With DFT-r2SCAN, we obtain for an H atom (of a hydroxyl; nearest O at 1.014 and 1.57 Å; its O has Ga at 1.87 Å (which has 4 O), Ga at 1.88 Å (4 O)) at interstitial H (charge +1; as a hydroxyl; nearest metals Ga at 2.3 Å, Ga at 2.4 Å, Ga at 2.7 Å, Ga at 2.8 Å and In at 2.9 Å) in amorphous In-Ga oxide (In:Ga = 1:1) (remark: such values missed their lab check, which had only other elements; a learned potential made the glass) a ²H quadrupole coupling constant C_Q of 0.162 MHz and a quadrupole asymmetry parameter η of 0.18. Calculations on gaseous Ru(dmbd)(CO)2 (name: dicarbonyl(2,3-dimethylbutadiene)ruthenium) with binary-encounter-Bethe (BEB) theory on G0W0 levels//ωB97X-D3(BJ) (remark: not checked against measurements) yield a maximum total EI cross section of 29.1 Å² and a position of the maximum in the electron ionisation cross-section of 76 eV. With HSE06 on r²SCAN+rVV10 geometries, we obtain for a free-standing slab model of the (010) surface of polar orthorhombic Pmn2_1 HfO₂ containing 6 cation layers (H₂O adsorbed on both surfaces at 2 per 26 Å² each, indexed to lattice parameters 3.4, 5.1 and 3.8 Å) (remark: not checked against measurements; sensitive to the arrangement of H) a magnitude of the vacuum potential step across the slab of 0.01 eV and an IP − IP_bare (each from the bulk valence band edge and averaged over both faces) of -2.03 eV. With PBE0-D3(BJ) on r²SCAN+rVV10 geometries, we obtain for the reaction C-C + HBr → C-Br + H-C of one molecule with one C-C bond in hydrogenated amorphous carbon with 36 atomic percent hydrogen (simulated as C₉₆H₅₄) (at one 1.58 Å bond picked for a low transition state, with the attacked C bonded to 1 H and 2 C, and the leaving C to 4 C at angles of 91°, 113° and 133° to the bond) (remark: the glass is a bond-switching model) a computed zone-centre energy gap of the cell prior to the molecule's arrival of 3.67 eV and a computed Γ-point band gap of the supercell in the pre-reaction complex of 3.68 eV.